Computed values

Task: estimate the HSE12 result for the O_{N} defect in Sc₂TiSnN [P4/mmm] (1 in 6).
Answer: density of states within about 0.4 eV of the Fermi energy 0.593 states/eV per atom

Q: What does HSE give for the Ga_{La}⁰ defect in MgLaPd₂Ga [I-4m2] (25-atom cell)?
A: The density of states within about 0.4 eV of the Fermi energy is 0.400 states/eV per atom.

Task: estimate the DFT-LDA result for the (11-20) surface of Sc2SeS [P63/mmc] (3.7 Å film).
Answer: density of states within about 0.4 eV of the Fermi energy 0.707 states/eV per atom

Task: estimate the AM05 result for a neutral V vacancy in ZrTi2VN4 [F222] (32-atom cell).
Answer: density of states within about 0.4 eV of the Fermi energy 0.463 states/eV per atom, spin polarisation near the Fermi level -3.06 %, net spin magnetic moment per cell 0.573 μ_B and largest atomic spin magnetic moment 1.196 μ_B

Q: What does r²SCAN give for the Srᵢ⁰ defect in SrHf₃N₄ [P6₃/mmc] (48-atom cell)?
A: The density of states within about 0.4 eV of the Fermi energy is 0.214 states/eV per atom.

Task: estimate the GGA-PBEsol result for the In_{Ni}⁰ defect in Zr₂RhNiCu₂In₂ [P-4m2] (32-atom cell).
Answer: density of states within about 0.4 eV of the Fermi energy 0.479 states/eV per atom

Task: estimate the GGA-PBEsol result for a vanadium-for-tantalum substitution in CrB-type tantalum monoboride (1 in 14).
Answer: density of states within about 0.4 eV of the Fermi energy 0.224 states/eV per atom

Task: estimate the HISS result for the W_{Mo}⁰ defect in W₂MoN₃ [C2] (36-atom cell).
Answer: density of states within about 0.4 eV of the Fermi energy 0.434 states/eV per atom

Q: What does r²SCAN give for Pt₂B [P6₃/mmc]?
A: The density of states within about 0.4 eV of the Fermi energy is 0.484 states/eV per atom.

Task: estimate the HSE result for TaNb₂AlB₈ [P6/mmm].
Answer: density of states within about 0.4 eV of the Fermi energy 0.214 states/eV per atom

Q: What does r²SCAN give for the Zn_{Cu} defect (6-fold site) in GdCuCd [P31m] (1 in 9)?
A: The density of states within about 0.4 eV of the Fermi energy is 0.644 states/eV per atom, the spin polarisation near the Fermi level is 7.11 % and the largest atomic spin magnetic moment is 7.285 μ_B.

Q: What does rVV10 give for TiCo₂Pt [P4/mmm]?
A: The density of states within about 0.4 eV of the Fermi energy is 0.983 states/eV per atom.

Task: estimate the optB88-vdW result for kagome potassium vanadium antimonide.
Answer: density of states within about 0.4 eV of the Fermi energy 0.625 states/eV per atom

Q: What does DFT-LDA give for the Au_{Zr}⁰ defect in Zr₃PtNiAuZn₃ [P3] (27-atom cell)?
A: The density of states within about 0.4 eV of the Fermi energy is 0.614 states/eV per atom.

Task: estimate the optB88-vdW result for CuInSnSe₄ [Imma].
Answer: density of states within about 0.4 eV of the Fermi energy 0.328 states/eV per atom

Task: estimate the HSE result for the Ta_{V} defect in Ti₂VFe [P4/mmm] (1 in 8).
Answer: density of states within about 0.4 eV of the Fermi energy 0.560 states/eV per atom

Task: estimate the r2SCAN+SOC result for Zr substituting for Y (14-fold site) in Y5Zn2Bi [I4/mcm] (1 in 20).
Answer: density of states within about 0.4 eV of the Fermi energy 0.849 states/eV per atom

Task: estimate the HSEsol result for the V_{In}⁰ defect (site 4 of 5) in Ba₂AgIn₇ [P-4m2] (30-atom cell) (remark: doubtful: a label or description may not fit the structure that was computed).
Answer: density of states within about 0.4 eV of the Fermi energy 0.369 states/eV per atom

Q: What does GGA-PBEsol give for the V_{Ti}⁰ defect (site 2 of 2) in Ti₃NbPt₁₂ [P4/mmm] (32-atom cell)?
A: The density of states within about 0.4 eV of the Fermi energy is 0.533 states/eV per atom.

Task: estimate the r²SCAN result for ordered Sn₀.₅Ge₀.₅ [R3m].
Answer: density of states within about 0.4 eV of the Fermi energy 0.069 states/eV per atom

Q: What does GGA-PBEsol give for Ti₃Ir₂Ge₃ [P-62m]?
A: The density of states within about 0.4 eV of the Fermi energy is 0.621 states/eV per atom.

Task: estimate the OFR2 result for La₃Sc₂Ge₃ [P6₃/mcm].
Answer: density of states within about 0.4 eV of the Fermi energy 1.024 states/eV per atom

Q: What does HSEsol give for the S_{C} defect in Ta₂CN [P-6m2] (1 in 8)?
A: The density of states within about 0.4 eV of the Fermi energy is 0.352 states/eV per atom.

Task: estimate the GGA-PBEsol result for Sc₈SnGe₃Se₄ [R-3m].
Answer: density of states within about 0.4 eV of the Fermi energy 0.322 states/eV per atom and Sc₂GeSe–Sc₂SnSe mixing energy (R-3m endmembers as reference) 14.12 meV/atom

Q: What does GGA-PBEsol give for Sr₄Cu₁₅AgAs₈ [Cm]?
A: The density of states within about 0.4 eV of the Fermi energy is 0.252 states/eV per atom.

Q: What does GGA-PBEsol give for Y₂Pd₄CuGa₃ [C222] (remark: doubtful: it relaxed to a cell whose proportions differ from the given one's by over 8%)?
A: The density of states within about 0.4 eV of the Fermi energy is 0.509 states/eV per atom.

Task: estimate the GGA-PBEsol result for a neutral Mn vacancy in MnGa6 [Cmcm] (28-atom cell).
Answer: density of states within about 0.4 eV of the Fermi energy 0.420 states/eV per atom and spin polarisation near the Fermi level -0.34 %

Q: What does HISS give for the V_{Sn}⁰ defect (site 2 of 3) in ordered Sn₀.₁₈₇₅Ge₀.₄₃₇₅Si₀.₃₇₅ [Cm] (32-atom cell)?
A: The density of states within about 0.4 eV of the Fermi energy is 0.117 states/eV per atom.

Q: What does HSE give for mitrofanovite Pt₃Te₄?
A: The density of states within about 0.4 eV of the Fermi energy is 0.272 states/eV per atom.

Q: What does DFT-LDA give for MgZr₂In [P4/mmm]?
A: The density of states within about 0.4 eV of the Fermi energy is 0.836 states/eV per atom.

Q: What does r2SCAN+rVV10 give for the Nᵢ⁰ defect in Hf₂Pd [Fd-3m] (24-atom cell)?
A: The density of states within about 0.4 eV of the Fermi energy is 0.811 states/eV per atom.

Q: What does GGA-PBEsol give for the V_{Sr}⁰ defect in SrMg₂ScAu₄ [R-3m] (32-atom cell)?
A: The density of states within about 0.4 eV of the Fermi energy is 0.555 states/eV per atom.